Computed values

crystal	space group	case	method	result
IrNi	Cmmm	-	SevenNet-l3i5 (machine-learned potential)	softest optical mode frequency at q = 0 (negative if unstable) -89.34 1/cm
Sr2HfPbO6	P4/mmm	-	PET-OMat-S (machine-learned potential)	softest optical mode frequency at q = 0 (negative if unstable) -88.25 1/cm
YInN2	R-3m	-	DFT (PBEsol)	softest optical mode frequency at q = 0 (negative if unstable) 108.9 1/cm; mean high-frequency relative permittivity 8.825
TaNbBi2	Imm2	-	DFT (PBE)	softest optical mode frequency at q = 0 (negative if unstable) 77.88 1/cm
Ga5Sb3Bi2	R3m	-	PET-OMat-S (machine-learned potential)	softest optical mode frequency at q = 0 (negative if unstable) 25.22 1/cm
TiMoCoAl	Pmmm	-	DFT (PBE)	softest optical mode frequency at q = 0 (negative if unstable) 115.1 1/cm
RuNiAl2	P4/mmm	biaxially strained by +1.6% in the (001) plane, cell otherwise fixed	DFT (PBE)	softest optical mode frequency at q = 0 (negative if unstable) 146.4 1/cm
HfZr3S8	P4/mmm	-	MACE-MPA-0 (machine-learned potential)	softest optical mode frequency at q = 0 (negative if unstable) -110.6 1/cm